DFT results

Calculations on a surface F atom (bonded to 2 Hf, and to Ti of the adsorbate; 1.7 Å below the adsorbate-free surface's top heavy atom) beside intact adsorbed TiCl4 on amorphous HfO2 with 6.7 F per nm² (coverage 0.84 per nm²) with r2SCAN+rVV10 (remark: one small patch, and a learned potential made the glass; the surface is metastable, as it has a lower form; a bond of the surface opens) yield a smallest bonded F–Hf distance of 2.12 Å, a longest F–Hf bond length of 2.40 Å and a F–Ti(ads) bond length of 2.23 Å.